* amorphous Ta3N5, over 5 cells of 112 atoms: r2SCAN+rVV10 (remark: a learned potential made the glass) density 10.25 g/cm³
* porous organosilicate glass (SiCOH) with two methyl groups to three Si: r2SCAN+rVV10 (remark: the glass is a bond-switching model) volumetric mass density 1.29 g/cm^3
* cubic W (tungsten) (space group Im-3m), randomly placed interstitial B atoms, concentration of 6.0 per 100 host sites: DFT (PBEsol) crystal density 19.0 g/cm^3, volume change relative to the perfect crystal with the same number of lattice sites (uncertainty at least 0.5 percentage points) 3.7 %
* solid In(CH2tBu)2(acac) (CH2tBu has SMILES CC(C)(C)[CH2-]), P-1 molecular crystal with 2 formula units in the primitive unit cell: rev-vdW-DF2 ρ_calc 1.430 g/cm^3, Γ-point frequency of the lowest optical branch 32 1/cm
* wurtzite Al0.75Sc0.25N alloyed with Be at 4.17% of the metal sites and O at 4.17% of the non-metal sites, fully relaxed, single Al34Sc12Be2N46O2 SQS: r2SCAN+rVV10 crystal density 3.335 g/cm^3, effective polar phonon frequency (⊥ c) 626 1/cm, effective frequency of polar phonons polarised along c 513 1/cm
* tetragonal (P42/nmc) ZrO2, clamped to the polar phase's (101) plane at +1% biaxial strain, in its own lowest orientation: r2SCAN+rVV10 crystal density 6.037 g/cm^3, effective polar phonon frequency ω_eff 205 1/cm
* polar orthorhombic (Pca21) HfO2 with Ba on 3.12% of the cation sites and compensating vacancies on 1.56% of the O sites, stress-free, one quasi-random Hf31BaO63 cell: r2SCAN+rVV10 crystal density 10.369 g/cm^3, effective polar phonon frequency ω_eff 304 1/cm
* (Mg, Hf)-codoped w-GaN with Mg on 8.33% and Hf on 8.33% of cation sites, (0001) film, +2% biaxial strain, one Ga40Mg4Hf4N48 SQS: r2SCAN+rVV10 crystal density 6.147 g/cm^3, effective polar phonon frequency (⊥ c) 515 1/cm, effective frequency of polar phonons polarised along c 463 1/cm